DFT results

## RhCl(CO)$_{2}$ adsorbed on CO-precovered Rh(211) with 7.5 CO per nm², slab cell with a surface area of 1.07 nm²
rev-vdW-DF2 results
shortest bond from adsorbate Rh to surface Rh: 2.62 Å
shortest bond from adsorbate C to surface Rh: 2.03 Å
shortest bond from adsorbate Cl to surface Rh: 2.37 Å
longest Rh-C bond length within the adsorbate: 2.36 Å
longest C-O bond length within the adsorbate: 1.17 Å
Rh-Cl bond length within the adsorbate: 2.43 Å

## clean Si(111) 2×2, adatom/rest-atom reconstructed, O atom (in C2H4O2; bonded to C, and to Si of the surface) of reacted acetic acid (inserted into a surface Si-Si bond), at a coverage of 0.65/nm²
r2SCAN+rVV10 results
remark: the real surface's full reconstruction is left out; other products may be lower
bond length O-C: 1.46 Å
bond length O-Si (to the surface): 1.62 Å
height above the adsorbate-free surface's top heavy atom: 1.0 Å

## HfZrO$_{4}$ [Pc, monoclinic], Si–W defect pair ($\mathrm{Si_{Hf}}$–$\mathrm{W_{Hf}}$), polar orthorhombic phase, Hf and Zr in alternate (001) planes, charge -1, spin 3/2, about C1 symmetry, nucleus: O with 1 Zr at 2.09 Å, 1 W at 2.13 Å and 1 Hf at 2.14 Å, 2.13 Å from the atom with the most spin
r2SCAN on HSE06 geometries results
net spin on the atom (in its Voronoi cell): 0.100 electrons

## oxidative attack of H$_{2}$O$_{2}$ on the Ge–Si bond of the GeH$_{2}$(SiH$_{3}$)–SiH$_{3}$ cluster model of SiGe in water, 1 further explicit water, etchant at 1 mol/L, an alternative to the lowest path found, one-step oxidation
ωB97M-V/C-PCM//B3LYP-D4 results
remark: this method missed its lab check; ωB97M-V's barriers for Ge and SiGe are far above those from measured etch rates
Gibbs energy barrier at 25 °C (largest rise from the reactants or any minimum reached first): 151.3 kJ/mol